[DFT-PBE] NbTe₄ in P4/mcc: ΔEf = -0.33 eV per atom
[rev-vdW-DF2] TlInAl₂Br₈ in P1̄: ΔEf = -1.18 eV per atom
[DFT (LDA)] MgCdZnO3 in P-3m1 (remark: doubtful: it includes the strain energy of another functional's geometry): ΔEf = -1.89 eV per atom
[SevenNet-l3i5+D3(BJ) (machine-learned potential)] In₂GaSe₂S in Cm, nanosheet, 1-layer: ΔEf = -0.48 eV per atom
[DFT-PBE] Pt₄Se₅S₃, nanosheet: ΔEf = -0.39 eV per atom
[SevenNet-l3i5 (machine-learned potential)] YScInN₃ in I4mm: ΔEf = -1.09 eV per atom
[r²SCAN+D4] InAlS₃ in Cm, nanosheet, 1-layer (remark: doubtful: it includes the strain energy of another functional's geometry): ΔEf = -0.95 eV per atom
[WC] AlBN₂ in P3m1 (remark: doubtful: it includes the strain energy of another functional's geometry): ΔEf = -1.01 eV per atom